crystal; system; functional; remark; stretched Co-N bond length in the TS geometry (bond breaking) [Å]; absolute value of the transition-state imaginary frequency, frozen slab [cm^-1]; net charge on the adsorbate at the saddle point (Bader partitioning) [e]; E_ZPE(TS) − E_ZPE(IS) [eV]
fragmentation of surface-bound Co(CO)3(NO) into Co(CO)3 and NO adsorbates on Si-terminated CoSi2(111) after preadsorption of 2.7 × 10¹⁴ O atoms/cm²; surface cell area 1.12 nm²; rev-vdW-DF2; "the surface itself rearranges; DFT didn't follow the whole path"; 1.70; 180; -0.38; -0.05